Computed values

[r2SCAN+rVV10] α-cristobalite SiO2(101) with 4.9 single silanols per nm², band of the Si-O stretch of OH bonded to Si (one mode per cell) at the reacting site after the step O-H* + Hf(NEt2)4 → O-Hf(NEt2)3* + HNEt2, 1.6 nm² cell (remark: not checked against measurements; the product may have lower forms): out-of-plane IR intensity per cell = 58 km/mol
[GGA-PBEsol] bare ruthenium (0001) substrate, band of the antisymmetric C-H stretch of CH3 bonded to N (2 modes per cell) at the reacting site after the step NMe2* → NMe* + CH3* (earlier: NMe2 is adsorbed alone), simulation cell of 1.0 nm² (remark: not checked against measurements; the product may have lower forms): out-of-plane IR intensity per cell = 0.0 km/mol
[GGA-PBEsol] hydroxylated m-HfO2(001) with 7.6 bridging OH/nm², band of the bend of OH bonded to two Hf (mixed with the antisymmetric Hf-O stretch of O bonded to three Hf; the 4th highest in wavenumber of 4 such; one mode per cell) at the reacting site after the step O-H* + O-HfCl3* → (O)2HfCl2* + HCl (earlier: HfCl4 binds at O-H and loses Cl as HCl; one surface proton had also moved), simulation cell of 1.1 nm² (remark: not checked against measurements; the product may have lower forms): out-of-plane IR intensity per cell = 1.7 km/mol
[GGA-PBEsol] bare Rh(111), band of the symmetric B-F stretch of F bonded to B (one mode per cell) at the reacting site before the step F* + BF2* → BF3 (earlier: BF3 dissociates at its bond to F), 1.0 nm² cell (remark: not checked against measurements): out-of-plane IR intensity per cell = 110 km/mol